Simulation summary

| crystal | space group | system | functional | remark | result |
|---|---|---|---|---|---|
| β-gallium oxide | - | Sr_Ga defect, octahedrally coordinated Ga site, q = -1, defect density 1e20 cm⁻³, without phonon-carrier scattering | PBEsol (partly with r2SCAN force constants) + T-matrix and Boltzmann transport | the same calculation in r2SCAN missed its lab check on dopants that give free carriers | mean phonon-defect scattering rate from the mass change alone (1.5 THz) 0.036 ns⁻¹; mean phonon-defect scattering rate from the mass change alone (2 THz) 0.15 ns⁻¹; mean phonon-defect scattering rate from the mass change alone (3 THz) 1.0 ns⁻¹; mean phonon-defect scattering rate from the mass change alone (4 THz) 4.9 ns⁻¹; mean phonon-defect scattering rate from the mass change alone (6 THz) 2.9 ns⁻¹ |
| 3C-silicon carbide | F-43m | Re_Si defect, defect charge +1, spin moment 2 μ_B, concentration 1·10²⁰ cm⁻³, neglecting scattering by free electrons and holes | r2SCAN + T-matrix and Boltzmann transport | this method missed its lab check on dopants that give free carriers; leaves out scattering by the defect's spin or reorientation | mean phonon-defect scattering rate from the mass change alone (2 THz) 3.3 ns⁻¹; mean phonon-defect scattering rate from the mass change alone (3 THz) 41 ns⁻¹; mean phonon-defect scattering rate from the mass change alone (4 THz) 650 ns⁻¹; mean phonon-defect scattering rate from the mass change alone (6 THz) 140 ns⁻¹; mean phonon-defect scattering rate from the mass change alone (8 THz) 65 ns⁻¹; mean phonon-defect scattering rate from the mass change alone (12 THz) 63 ns⁻¹ |
| zincblende GeSi | - | Rh_Ge defect, ordered model, charge q = 0, spin moment 1 μ_B per defect, n_def = 1×10²⁰ cm⁻³ | r2SCAN + T-matrix and Boltzmann transport | this method missed its lab check; leaves out scattering by the defect's spin or reorientation; rough, as its electronic state depends on the k-points; the real, disordered material conducts heat much less well | mean phonon-defect scattering rate from the mass change alone (0.5 THz) 0.0017 ns⁻¹; mean phonon-defect scattering rate from the mass change alone (1 THz) 0.031 ns⁻¹; mean phonon-defect scattering rate from the mass change alone (1.5 THz) 0.20 ns⁻¹; mean phonon-defect scattering rate from the mass change alone (2 THz) 1.1 ns⁻¹; mean phonon-defect scattering rate from the mass change alone (3 THz) 15 ns⁻¹; mean phonon-defect scattering rate from the mass change alone (4 THz) 10 ns⁻¹ |
| tetragonal germanium dioxide | - | C_O defect, net charge -1, 1 unpaired e⁻, 1E20 defects/cc, free-carrier scattering omitted | PBEsol (partly with r2SCAN force constants) + T-matrix and Boltzmann transport | the same calculation in r2SCAN missed its lab check on dopants that give free carriers; leaves out scattering by the defect's spin or reorientation | mean phonon-defect scattering rate from the mass change alone (1.5 THz) 0.00056 ns⁻¹; mean phonon-defect scattering rate from the mass change alone (2 THz) 0.0017 ns⁻¹; mean phonon-defect scattering rate from the mass change alone (3 THz) 0.0076 ns⁻¹; mean phonon-defect scattering rate from the mass change alone (4 THz) 0.020 ns⁻¹; mean phonon-defect scattering rate from the mass change alone (6 THz) 0.28 ns⁻¹; mean phonon-defect scattering rate from the mass change alone (8 THz) 1.3 ns⁻¹ |
| ZnSe (zinc selenide) | - | H_Se defect, 1×10²⁰ cm⁻³ defects in the +1 charge state, H displaced from the lattice site on relaxation, without phonon–carrier scattering | HSE06 (partly with r2SCAN force constants) + T-matrix and Boltzmann transport | the same calculation in r2SCAN missed its lab check on dopants that give free carriers | mean phonon-defect scattering rate from the mass change alone (0.5 THz) 0.025 ns⁻¹; mean phonon-defect scattering rate from the mass change alone (1 THz) 0.42 ns⁻¹; mean phonon-defect scattering rate from the mass change alone (1.5 THz) 2.2 ns⁻¹; mean phonon-defect scattering rate from the mass change alone (2 THz) 9.4 ns⁻¹; mean phonon-defect scattering rate from the mass change alone (3 THz) 36 ns⁻¹ |
| MgO | Fm-3m | Cu on Mg's site, neutral, 1 unpaired electron, 1e20 defects/cm³ | r2SCAN + T-matrix and Boltzmann transport | this method missed its lab check; leaves out scattering by the defect's spin or reorientation | mean phonon-defect scattering rate from the mass change alone (2 THz) 0.28 ns⁻¹; mean phonon-defect scattering rate from the mass change alone (3 THz) 2.0 ns⁻¹; mean phonon-defect scattering rate from the mass change alone (4 THz) 12 ns⁻¹; mean phonon-defect scattering rate from the mass change alone (6 THz) 170 ns⁻¹; mean phonon-defect scattering rate from the mass change alone (8 THz) 38 ns⁻¹; mean phonon-defect scattering rate from the mass change alone (12 THz) 18 ns⁻¹ |
| ZnInGaO4 (indium gallium zinc oxide) | R3m | Co_Zn defect, ordered configuration, charge state 0, spin S = 3/2, n_def = 1 × 10²⁰ cm⁻³ | r2SCAN + T-matrix and Boltzmann transport | this method missed its lab check; leaves out scattering by the defect's spin or reorientation; the real, disordered material conducts heat much less well | mean phonon-defect scattering rate from the mass change alone (0.5 THz) 5.2e-05 ns⁻¹; mean phonon-defect scattering rate from the mass change alone (1 THz) 0.00092 ns⁻¹; mean phonon-defect scattering rate from the mass change alone (1.5 THz) 0.0056 ns⁻¹; mean phonon-defect scattering rate from the mass change alone (2 THz) 0.022 ns⁻¹; mean phonon-defect scattering rate from the mass change alone (3 THz) 0.29 ns⁻¹; mean phonon-defect scattering rate from the mass change alone (4 THz) 1.2 ns⁻¹ |
| beta-silicon nitride | - | C_N defect, 2c site of nitrogen (threefold axis), +1 charge state, off-site relaxed C, no scattering by free carriers, 1·10²⁰ defects per cm³ | PBEsol (partly with r2SCAN force constants) + T-matrix and Boltzmann transport | the same calculation in r2SCAN missed its lab check on dopants that give free carriers; this method makes the pure crystal's conductivity far too high | mean phonon-defect scattering rate from the mass change alone (2 THz) 0.00077 ns⁻¹; mean phonon-defect scattering rate from the mass change alone (3 THz) 0.0047 ns⁻¹; mean phonon-defect scattering rate from the mass change alone (4 THz) 0.0097 ns⁻¹; mean phonon-defect scattering rate from the mass change alone (6 THz) 0.071 ns⁻¹; mean phonon-defect scattering rate from the mass change alone (8 THz) 0.39 ns⁻¹; mean phonon-defect scattering rate from the mass change alone (12 THz) 3.9 ns⁻¹ |
| AlN (aluminum nitride) | - | Ta_Al defect, net charge +1, 1 unpaired e⁻, 1E20 defects/cc, free-carrier scattering omitted | HSE06 (partly with r2SCAN force constants) + T-matrix and Boltzmann transport | the same calculation in r2SCAN missed its lab check on dopants that give free carriers; leaves out scattering by the defect's spin or reorientation; from a small supercell, whose images affect the defect strongly; the force constants are rough | mean phonon-defect scattering rate from the mass change alone (2 THz) 7.0 ns⁻¹; mean phonon-defect scattering rate from the mass change alone (3 THz) 120 ns⁻¹; mean phonon-defect scattering rate from the mass change alone (4 THz) 540 ns⁻¹; mean phonon-defect scattering rate from the mass change alone (6 THz) 88 ns⁻¹; mean phonon-defect scattering rate from the mass change alone (8 THz) 58 ns⁻¹; mean phonon-defect scattering rate from the mass change alone (12 THz) 76 ns⁻¹ |
| ZnTe | F-43m | N on Te's site, charge -1, no free-carrier scattering, 1e20 defects/cm³ | r2SCAN + T-matrix and Boltzmann transport | this method missed its lab check on dopants that give free carriers | mean phonon-defect scattering rate from the mass change alone (0.5 THz) 0.065 ns⁻¹; mean phonon-defect scattering rate from the mass change alone (1 THz) 1.1 ns⁻¹; mean phonon-defect scattering rate from the mass change alone (1.5 THz) 8.2 ns⁻¹; mean phonon-defect scattering rate from the mass change alone (2 THz) 31 ns⁻¹ |
| zinc-blende InAs | F-43m | W on In's site, charge +1, 2 unpaired electrons, no free-carrier scattering, 1e20 defects/cm³ | PBEsol (partly with r2SCAN force constants) + T-matrix and Boltzmann transport | the same calculation in r2SCAN missed its lab check on dopants that give free carriers; leaves out scattering by the defect's spin or reorientation; the host's gap nearly or wholly closes in this functional | mean phonon-defect scattering rate from the mass change alone (0.5 THz) 0.032 ns⁻¹; mean phonon-defect scattering rate from the mass change alone (1 THz) 1.9 ns⁻¹; mean phonon-defect scattering rate from the mass change alone (1.5 THz) 13 ns⁻¹; mean phonon-defect scattering rate from the mass change alone (2 THz) 8.0 ns⁻¹ |
| rutile SnO2 | P42/mnm | As on O's site, charge +3, As relaxed off the site, like an interstitial beside a vacancy, no free-carrier scattering, 1e20 defects/cm³ | HSE06 (partly with r2SCAN force constants) + T-matrix and Boltzmann transport | the same calculation in r2SCAN missed its lab check on dopants that give free carriers | mean phonon-defect scattering rate from the mass change alone (1.5 THz) 0.21 ns⁻¹; mean phonon-defect scattering rate from the mass change alone (2 THz) 0.77 ns⁻¹; mean phonon-defect scattering rate from the mass change alone (3 THz) 13 ns⁻¹; mean phonon-defect scattering rate from the mass change alone (4 THz) 15 ns⁻¹; mean phonon-defect scattering rate from the mass change alone (6 THz) 24 ns⁻¹; mean phonon-defect scattering rate from the mass change alone (8 THz) 25 ns⁻¹ |
| bixbyite indium oxide | Ia-3 | Ni_In defect, S6-symmetric In site, charge -1, 2 unpaired electrons, free-carrier scattering excluded, 1×10²⁰ defects cm⁻³ | HSE06 (partly with r2SCAN force constants) + T-matrix and Boltzmann transport | the same calculation in r2SCAN missed its lab check on dopants that give free carriers; leaves out scattering by the defect's spin or reorientation | mean phonon-defect scattering rate from the mass change alone (0.5 THz) 0.0035 ns⁻¹; mean phonon-defect scattering rate from the mass change alone (1 THz) 0.053 ns⁻¹; mean phonon-defect scattering rate from the mass change alone (1.5 THz) 0.27 ns⁻¹; mean phonon-defect scattering rate from the mass change alone (2 THz) 0.90 ns⁻¹; mean phonon-defect scattering rate from the mass change alone (3 THz) 9.0 ns⁻¹; mean phonon-defect scattering rate from the mass change alone (4 THz) 22 ns⁻¹ |
| baddeleyite-type hafnium oxide | - | Mn_Hf defect, defect charge -2, spin moment 5 μ_B, concentration 1·10²⁰ cm⁻³, neglecting scattering by free electrons and holes | HSE06 (partly with r2SCAN force constants) + T-matrix and Boltzmann transport | the same calculation in r2SCAN missed its lab check on dopants that give free carriers; leaves out scattering by the defect's spin or reorientation; the host's anharmonic force constants fit less well than usual | mean phonon-defect scattering rate from the mass change alone (1.5 THz) 0.50 ns⁻¹; mean phonon-defect scattering rate from the mass change alone (2 THz) 1.6 ns⁻¹; mean phonon-defect scattering rate from the mass change alone (3 THz) 9.9 ns⁻¹; mean phonon-defect scattering rate from the mass change alone (4 THz) 33 ns⁻¹; mean phonon-defect scattering rate from the mass change alone (6 THz) 47 ns⁻¹; mean phonon-defect scattering rate from the mass change alone (8 THz) 31 ns⁻¹ |
| diamond cubic Si | Fd-3m | Ni on Si's site, charge -1, 1 unpaired electron, no free-carrier scattering, 1e20 defects/cm³ | r2SCAN + T-matrix and Boltzmann transport | this method missed its lab check on dopants that give free carriers; leaves out scattering by the defect's spin or reorientation; rough, as its electronic state depends on the k-points; sensitive to a small gap between the defect's levels | mean phonon-defect scattering rate from the mass change alone (1 THz) 0.033 ns⁻¹; mean phonon-defect scattering rate from the mass change alone (1.5 THz) 0.19 ns⁻¹; mean phonon-defect scattering rate from the mass change alone (2 THz) 0.76 ns⁻¹; mean phonon-defect scattering rate from the mass change alone (3 THz) 11 ns⁻¹; mean phonon-defect scattering rate from the mass change alone (4 THz) 50 ns⁻¹; mean phonon-defect scattering rate from the mass change alone (6 THz) 27 ns⁻¹ |
| zincblende aluminum phosphide | - | Ru_Al defect, defects of charge +1 at 1 × 10²⁰ cm⁻³, no scattering by free electrons or holes | HSE06 (partly with r2SCAN force constants) + T-matrix and Boltzmann transport | the same calculation in r2SCAN missed its lab check on dopants that give free carriers | mean phonon-defect scattering rate from the mass change alone (1 THz) 0.31 ns⁻¹; mean phonon-defect scattering rate from the mass change alone (1.5 THz) 2.2 ns⁻¹; mean phonon-defect scattering rate from the mass change alone (2 THz) 13 ns⁻¹; mean phonon-defect scattering rate from the mass change alone (3 THz) 200 ns⁻¹; mean phonon-defect scattering rate from the mass change alone (4 THz) 72 ns⁻¹; mean phonon-defect scattering rate from the mass change alone (6 THz) 51 ns⁻¹ |